Computed values

Within PBE0-D3(BJ)//ωB97X-D3(BJ), the gas-phase dissociative ionization e⁻ + Zr(NMe2)(OH) → Zr(NMe2)⁺ (rearranged) + OH + 2 e⁻ (remark: not checked against measurements; a ground state's spin is unsure) is found to have a 0 K thermochemical limit for the reaction of 10.94 eV.

B atoms dispersed at random in the lattice interstices of copper (space group No. 225) (mean over directions with stationary atoms, 2.9 defects for every 100 sites of the host lattice) was studied in PBEsol + Kubo-Greenwood (remark: not checked against measurements), where its residual resistivity ρ0 equals 12.1 μΩ-cm and its ρ_res/c (c = defect concentration) equals 4.2 μΩ cm per % of sites.

The reaction Si-O + HF → Si-F + H-O of one molecule with one Si-O bond in Si4O5N2 (amorphous) (single site chosen for a low-energy transition state: bond length 1.64 Å, Si under attack with 3 O and 1 N neighbors, departing O with 2 Si neighbors and a bond angle of 125°) was studied in r²SCAN+rVV10 (remark: this method missed its lab check on reaction energies; a learned potential made the glass; the attacked bond doesn't fully break), where its Gibbs energy of reaction ΔrG (25 °C, all partial pressures 1 bar) equals 0.02 eV, its Gibbs energy of reaction ΔrG (400 °C, all partial pressures 1 bar) equals 0.60 eV and its Gibbs energy of reaction ΔrG (900 °C, all partial pressures 1 bar) equals 1.34 eV.

A Zn atom (bonded to 4 O; 3.32 Å from the defect) at an O vacancy holding two H (charge 0; as two H on metals; the missing O was bonded to 1 Ga and 2 Zn; nearest metals Zn at 1.7 Å, Ga at 2.2 Å, Zn at 2.6 Å, Zn at 3.3 Å and Ga at 3.7 Å) in amorphous InGaZnO4 of low density (5.53 g/cm³) was studied in LAK on r²SCAN geometries (remark: such values missed their lab check; a learned potential made the glass; includes a lasting rearrangement of the glass), where its ⁶⁷Zn NQCC (C_Q) equals 28.5 MHz.

Al(C2H5)F2 adsorbed on the Al-terminated Al3Ta(110) surface was studied in detailed balance with unit sticking on r²SCAN+rVV10//rev-vdW-DF2 (remark: the same calculation in rev-vdW-DF2 missed its lab check on binding energies), where its log10 k_des (s⁻¹) at 200 °C equals -7.4, its log10 k_des (s⁻¹) at 300 °C equals -2.9 and its log10 k_des (s⁻¹) at 400 °C equals 0.1.

CH2CNC(a) → CH2C(a) + CN(a) on the ruthenium (0001) surface was studied in rev-vdW-DF2, where its length of the breaking N-C bond in the transition state equals 1.83 Å, its abs(ν_imag) at the TS, rigid slab equals 474 1/cm, its net atomic Bader charges summed over the adsorbate in the transition state equals -1.01 e and its ΔZPE‡ (forward) equals -0.06 eV.

Within PBEsol, randomly placed Al atoms on Co sites in CoAl (space group Pm-3m) (2.8 per 100 lattice sites, or 6% of the Co sites) is found to have a mass density of 6.10 g cm⁻³ and a ΔV/V0 vs. the defect-free crystal with equal site count (uncertainty ≥ 0.5 percentage points) of 2.0 %.

Within r²SCAN + 3- and 4-phonon and isotope scattering, elemental silicon-I (remark: not checked against measurements) is found to have an average scattering rate τ⁻¹ of 1 THz phonons at 300 K of 1.0 ns⁻¹, an average scattering rate τ⁻¹ of 1.5 THz phonons at 300 K of 2.7 ns⁻¹, an average scattering rate τ⁻¹ of 2 THz phonons at 300 K of 5.5 ns⁻¹, an average scattering rate τ⁻¹ of 3 THz phonons at 300 K of 14 ns⁻¹, an average scattering rate τ⁻¹ of 4 THz phonons at 300 K of 41 ns⁻¹ and an average scattering rate τ⁻¹ of 6 THz phonons at 300 K of 53 ns⁻¹.